Computed values

We ran DD-PBE0 on HSE06 geometries on interstitial nitrogen paired with a boron-for-gallium substitution in wurtzite gallium nitride (charge 0, spin 1/2, about Cs symmetry, nucleus: Ga with 4 N at 1.91 to 1.95 Å, 3.64 Å from the atom with the most spin, mean of 2 alike) and found that its C_Q(⁶⁹Ga) is -10.5 MHz and its net unpaired spin inside the atomic Voronoi polyhedron is 0.001 electrons.